Computed values

We ran r2SCAN meta-GGA on Hf4Ru5In [P4/mmm] and found that its electronic density of states N(EF) with SO coupling is 0.21 per eV per atom. When Br10 Ni1 Sc6 [#2] is calculated with r²SCAN+rVV10, the electron mass 18° off the [10−1] direction is 0.89 m₀, the electron mass 7° off the [1−10] direction is 1.1 m₀ and the electron mass 14° off the [111] direction is 1.6 m₀. We ran r²SCAN+U on O12 Sr4 Ti3 V1 [#139] and found that its maximum sphere-projected spin moment is 0.77 μB. We ran r2SCAN meta-GGA on Ga2 Ge1 Se1 [#122] and found that its electron band mass is 0.06 m₀.